Mn6Co5Ni (space group Immm) by r²SCAN → lattice parameter a 4.037 angstrom, b 5.710 angstrom, lattice parameter c 12.10 angstrom, crystal density 8.129 g/cm³, mean NN distance 2.464 angstrom, shortest interatomic distance 2.458 angstrom
Sc₂Se₃ (space group R3̄), neutral scandium vacancy (site 2 of 3), 40-atom cell, Sc-rich by LDA (remark: doubtful: it includes the strain energy of another functional's geometry) → ΔE_f 7.23 eV
RuNiGe₄ (space group I4/mcm) by vdW-DF2 → formation energy per atom 0.07 eV atom⁻¹
SrPdZnGa (space group R3m), neutral Sr vacancy, 32-atom cell, from the pure elements by r²SCAN → ΔE_f 2.68 eV
(110) Sr₄Mg₃Ag surface (space group P4/mmm), 11.4 Å film by r²SCAN → calculated energy gap 0.00 eV
CoWP₂ (space group P6₃/mmc), nickel on the cobalt site, 1 in 8 by r2SCAN-L (remark: doubtful: it includes the strain energy of another functional's geometry) → substitutional energy 0.05 eV
Ti₃Se₅Te (space group P31m) by r2SCAN+D3(BJ) → formation energy per atom -1.22 eV atom⁻¹
TiSi3TaC5 (space group P3m1), N substituting for C (site 2 of 5), 1 in 20 by r2SCAN+D3(BJ)+SOC → average DOS within approximately ±0.4 eV of the Fermi level 0.166 states/eV per atom
(001) Ba₃Cu₂Si₄ surface (space group C2/m), 8.7 Å film by HSE06 (remark: doubtful: it includes the strain energy of another functional's geometry) → surface energy per unit area 0.94 J/m^2
Ta₂RuNi₅ (space group Cmmm) by r2SCAN+rVV10 → formation energy per atom -0.32 eV atom⁻¹
(101̄0) Cu₂Al surface (space group P3̄m1), 10.7 Å film by LDA → WF 4.68 eV
In4Te2SeS (space group R3m), Al substituting for In (site 1 of 4), 1 in 16 by HSE06+D3(BJ) → calculated largest spacing between adjacent energy levels near the Fermi level 0.985 eV, calculated highest occupied to lowest unoccupied eigenvalue gap 0.985 eV
AlSbSe₄ (space group C2/m), neutral aluminum vacancy, 36-atom cell, from the pure elements by SevenNet-0 (machine-learned potential) (remark: doubtful: it includes the strain energy of another functional's geometry) → ΔE_f 2.97 eV
Sr3Mg2Cu2As4 (space group P-3m1), Sc substituting for Mg, 1 in 8 by vdW-DF3-opt2 (remark: doubtful: it includes the strain energy of another functional's geometry) → substitutional energy -0.06 eV
(100) RbSrCl₂Br surface (space group P4/mbm), 7.6 Å film by sX-LDA → IP 7.57 eV
Ta₂Si (space group I4/mcm), tungsten on the silicon site, 1 in 8 by HSE06 → average DOS within approximately ±0.4 eV of the Fermi level 0.495 states/eV per atom
RbFeSe2 (space group C2/c), Cl substituting for Se, 1 in 16 by r²SCAN → calculated highest occupied to lowest unoccupied eigenvalue gap 0.457 eV
Cd₃Hg₂SeTe₄ (space group R3m) by PBEsol → bulk modulus B 43 GPa
La₃MnGaS₇ (space group P6₃), neutral lanthanum vacancy, 24-atom cell, from the pure elements by PBEsol (remark: not the ground state; doubtful) → ΔE_f 6.39 eV
(010) Ti₂TaNb₃ surface (space group P1̄), 5.3 Å film by PET-OMAD-S (machine-learned potential) → surface energy per unit area 2.31 J/m^2
V12Al3Ge (space group Pmmm), neutral V vacancy (site 3 of 5), 32-atom cell by WC → average DOS within approximately ±0.4 eV of the Fermi level 1.317 states/eV per atom
La2Rh4AgSn3 (space group C222) by PBEsol → average DOS within approximately ±0.4 eV of the Fermi level 0.579 states/eV per atom
Zr₄CoPd (space group P4/mcc), neutral zirconium-on-palladium antisite, 24-atom cell, from the pure elements by HSE06 (remark: doubtful: it includes the strain energy of another functional's geometry) → ΔE_f 2.71 eV
BaMgAg₂In (space group I4̄m2) by HISS → calculated energy gap 0.00 eV